Simulation summary

TiGe in P63/mmc was studied in TM, where its formation energy equals -0.58 eV per atom.